DFT results

When the reaction Hthd → thd* + H* (by O-H scission, opening one of the surface's Si-O bonds; Hthd = 2,2,6,6-tetramethyl-3,5-heptanedione (enol)) on methylated a-SiO₂ representing SiOCH, with surface densities of 2.8 nm⁻² for Si-CH₃ and 1.4 nm⁻² for OH (1.45 nm² cell) is calculated with r2SCAN+rVV10 (remark: one patch of a glass that a learned potential made; the slab may have a lower form), the length of the new H-O bond in the product is 0.97 Å and the length of the new O-Si bond in the product is 1.63 Å.

When the reaction C5H7O2* + H2O → Hacac + OH* at a full inhibitor layer of acetylacetone (enol) (bound by Hacac + OH* → C5H7O2* + H2O; 3.3 per nm²) on amorphous HfO₂ with 6.7×10¹⁴ OH/cm² (1.19 nm² cell) is calculated with r2SCAN+rVV10 (remark: one patch of a glass that a learned potential made), the length of the new H-O bond in the product is 0.96 Å and the length of the new O-Hf bond in the product is 2.28 Å.